DFT results

Task: estimate the ωB97M-V/SMD//B3LYP-D4 result for the aqueous cleavage of the Si-N bond of Si(NH2)2(OH)-NHSiH3 (a cluster model of silicon nitride) by water (helped by acetic acid) (with 3 extra explicit water molecules and 1 M etchant, via an associative route) (remark: this method missed its lab check).
Answer: Gibbs energy of the product complex relative to the separated reactants (25 °C) -79.1 kJ/mol

Q: What does LC-ωPBE-D3(BJ)/SMD//B3LYP-D4 give for the reaction of the HF2⁻ anion with Si(OSiH3)F2–OSiH3 (model compound for SiO2) that cleaves the Si–O linkage in water (with 3 extra explicit water molecules and 1 M etchant, via an associative route) (remark: this method missed its lab check)?
A: The Gibbs energy of the product complex relative to the separated reactants (25 °C) is -1.7 kJ/mol.

Q: What does LC-ωPBE-D3(BJ)/SMD//B3LYP-D4 give for the aqueous cleavage of the W-O bond of WO2(OH)-OWO2OH (a cluster model of WO3) by HF with H3O⁺ (3 further explicit waters, etchant at 1 mol/L, its parts already together, a path on which the metal first binds the new group) (remark: this method missed its lab check; includes the metal's uptake of water; the metal may hold too few waters; forms with a further bridge, which can be much lower, were left out)?
A: The Gibbs energy of the product complex relative to the separated reactants (25 °C) is -34.8 kJ/mol.

Task: estimate the ωB97M-V/C-PCM//B3LYP-D4 result for the aqueous oxidation of the In-P bond of In(OH)2(H2O)-PH2 (a cluster model of InP) by H2O2 with H3O⁺ (3 further explicit waters, etchant at 1 mol/L, its parts already together, multistep oxidation) (remark: this method missed its lab check; includes the metal's uptake of water; the metal may hold too few waters).
Answer: Gibbs energy of the product complex relative to the separated reactants (25 °C) -376.7 kJ/mol

Q: What does PBE0-D3(BJ)/SMD//B3LYP-D4 give for the aqueous cleavage of the Si-N bond of Si(SiH3)(NH2)2-NHSiH3 (a cluster model of silicon-rich nitride) by H3PO4 (3 further explicit waters, etchant at 1 mol/L, associative path) (remark: this method missed its lab check)?
A: The Gibbs energy of the product complex relative to the separated reactants (25 °C) is -41.1 kJ/mol.

Task: estimate the PBE0-D3(BJ)/SMD//B3LYP-D4 result for the aqueous cleavage of the Si-B bond of Si(OH)3-BH3⁻ (a cluster model of boron-doped silicon) by water (direct pathway with no adduct intermediate, in pure water, 3 extra water molecules treated explicitly) (remark: this method missed its lab check).
Answer: Gibbs energy of the product complex relative to the separated reactants (25 °C) -83.9 kJ/mol

Q: What does PBE0-D3(BJ)/SMD//B3LYP-D4 give for the oxidation of the Ge–Si bond in Ge(OSiH3)2(SiH3)-SiH3 (a cluster model of native-oxide-covered SiGe) by aqueous peracetic acid (3 additional explicit water molecules, 1 M etchant, stepwise oxidation) (remark: this method missed its lab check)?
A: The Gibbs energy of the product complex relative to the separated reactants (25 °C) is -417.1 kJ/mol.

Task: estimate the LC-ωPBE-D3(BJ)/SMD//B3LYP-D4 result for Ge–H bond rupture by F⁻(aq) in the Ge model cluster Ge(GeH3)2F–H (with 3 extra explicit water molecules and 1 M etchant, via an associative route) (remark: this method missed its lab check; a structure keeps a stray imaginary mode).
Answer: Gibbs energy of the product complex relative to the separated reactants (25 °C) 18.7 kJ/mol